Formula; System; Theory; Remark; Bare-substrate work function [eV]
bare Al(111); ordered monolayer of the thiol C11H25NS (R-SH → RS* + ½ H2, R = 11-aminoundecyl), 3.63 molecules per nm², 1 per cell; BEEF-vdW on rev-vdW-DF2 geometries; not checked against measurements; 4.28
Ir(111) (clean surface); ordered monolayer of the carboxylic acid C7HF5O2 (R-COOH → RCOO* + ½ H2, R = pentafluorophenyl), molecules packed at 3.14 per nm², 2 to a cell; optB88-vdW on rev-vdW-DF2 geometries; "not checked against measurements; noisy by about 0.05 eV"; 5.78
clean NiAl(110); ordered monolayer of the phosphonic acid C12H27O3P (R-PO(OH)2 → RPO3H* + ½ H2, R = dodecyl), molecules packed at 3.46 per nm², 2 to a cell; optB88-vdW on rev-vdW-DF2 geometries; "not checked against measurements; noisy by about 0.05 eV"; 4.90
bare β-Mo2N(001); ordered monolayer of the carboxylic acid C9H18O2 (R-COOH → RCOO* + ½ H2, R = octyl), 3.69 molecules per nm², 2 per cell; rev-vdW-DF2; "not checked against measurements; r2SCAN+rVV10's magnetism here may be an artefact"; 4.13
Au(111) (clean surface); ordered monolayer of the phosphonic acid C6H7O3P (R-PO(OH)2 → RPO3* + H2, R = phenyl), molecules packed at 3.92 per nm², 2 to a cell; optB88-vdW on rev-vdW-DF2 geometries; "not checked against measurements; noisy by about 0.05 eV; without the herringbone reconstruction"; 5.51
unpassivated θ-TaN(0001), Ta-terminated; ordered monolayer of the phosphonic acid C12H27O3P (R-PO(OH)2 → RPO3H* + ½ H2, R = dodecyl), molecules packed at 4.48 per nm², 1 to a cell; optB88-vdW on rev-vdW-DF2 geometries; "not checked against measurements; noisy by about 0.05 eV"; 5.26
Cu(110) (clean surface); ordered monolayer of the carboxylic acid C9H18O2 (R-COOH → RCOO* + ½ H2, R = octyl), molecules packed at 4.46 per nm², 2 to a cell; rev-vdW-DF2; not checked against measurements; 4.72
Rh(111) (clean surface); ordered monolayer of the carboxylic acid C7H5F9O2 (R-COOH → RCOO* + ½ H2, R = 1H,1H,2H,2H-perfluorohexyl), molecules packed at 3.22 per nm², 2 to a cell; optB88-vdW on rev-vdW-DF2 geometries; "not checked against measurements; noisy by about 0.05 eV"; 5.47
bare WC(0001), ending in W; ordered monolayer of the carboxylic acid C19H38O2 (R-COOH → RCOO* + ½ H2, R = octadecyl), molecules packed at 5.47 per nm², 2 to a cell; rev-vdW-DF2; not checked against measurements; 5.15
Pd(111) (clean surface); ordered monolayer of the phosphonic acid C10H6F17O3P (R-PO(OH)2 → RPO3H* + ½ H2, R = 1H,1H,2H,2H-perfluorodecyl), molecules packed at 3.81 per nm², 1 to a cell; optB88-vdW on rev-vdW-DF2 geometries; "not checked against measurements; r2SCAN+rVV10's magnetism here may be an artefact; noisy by about 0.05 eV"; 5.58
bare TiC(100); ordered monolayer of the amine C8H19N (R-NH2 → RNH2*, R = octyl), 4.29 molecules per nm², 2 per cell; optB88-vdW on rev-vdW-DF2 geometries; "not checked against measurements; noisy by about 0.05 eV"; 4.70